DFT results

Formula  Case  Theory  Remark  Result
reaction Ru(cymene)(tmm)* → Ru(cyclo[C(C(CH3)2)CHCHC(CH3)CHCH])(tmm)* + H* on Ru(0001) precovered with 1.9 tmm per nm²  1.59 nm² cell, cymene: p-cymene, tmm: trimethylenemethane  harmonic transition-state theory on rev-vdW-DF2  this method missed its lab check on clean surfaces' barriers; the barrier may be too high, as the path starts above the reactants' lowest state; any barrier to entering the layer is left out; may be too fast, as any rise to the separated fragments isn't counted  log10 of the reactive sticking probability at 300 °C, assuming no blocking by the layer -4.7
amorphous oxide of In and Ga in the atomic ratio 1:1  O atom (bonded to 1 In and 2 Ga; 3.11 Å from the defect) at an O vacancy (charge +2; the missing O was bonded to 1 In and 2 Ga; nearest metals Ga at 2.2 Å, Ga at 2.3 Å, In at 2.5 Å, Ga at 2.8 Å and Ga at 3.6 Å)  LAK on r2SCAN geometries  such values missed their lab check; a learned potential made the glass  ¹⁷O quadrupolar coupling constant C_Q 3.73 MHz
AlN  antimony atom occupying a nitrogen lattice site, N↑ − N↓ equivalent to 1 μB at q = +1 and 0 μB at q = 0  HISS  this method missed its lab check  (+/0) CTL above the VBM 2.37 eV; (+/0) CTL below the CBM 4.24 eV
clean AlSb(110) surface  reaction As4(g) → As4* (adsorption of a growth species), slab model with a 1.61 nm² lateral cell  HSE06-D3(BJ)//r2SCAN+rVV10  not checked against measurements  adsorption energy E(surface + adsorbate) − E(surface) − E(free adsorbate) -1.42 eV
•C(C)_3 defect near the interface of SiO2 on diamond(111)  0.9 Å into the diamond from interface 1  hybrid DFT (HSE06)  one site in one model  net spin magnetic moment in charge state +1 0.00 Bohr magnetons; shortest bond length of the C atom, to C, charge state +1 1.458 Å; q_IAO(C), charge state +1 0.27 e
O vacancy in amorphous In–Nb–O with a cation ratio In:Nb of 5:1  mean over sites, Fermi level at the conduction band minimum, against ½O2  DFT (r2SCAN)  a learned potential made the glass; not checked against measurements; single trapped electrons weren't searched, and may be lower in hybrids  ΔEf (charge +2) 2.89 eV
fully NH-covered TiN(111), with NH on the N sites that continue the bulk lattice  C atom (in C2H6Al; bonded to 3 H and Al; one of 2 alike) of the adsorbed product of the step N-H* + AlMe3 → N-AlMe2* + CH4, areal coverage of 1.08 per square nanometer  PBEsol ΔSCF on r2SCAN+rVV10 geometries  not checked against measurements; an idealized termination; the product may have lower forms; the hole is probably overscreened in this small cell  vacuum-referenced C 1s BE shift (adsorbate-free substrate's work function added) from the vapor-phase AlMe3 value for C with bonds to 3 H and Al -3.03 eV
4H-SiC  arsenic-boron pair (As_Si–B_Si), 4H polytype, charge 0, on the Si site with 4 C at 1.88 to 1.89 Å and the Si site with 4 C at 1.89 to 1.90 Å, atom: As with 4 C at 1.93 to 1.94 Å, part of the defect  DFT (r2SCAN)  -  ground-state Bader charge of As 1.30 e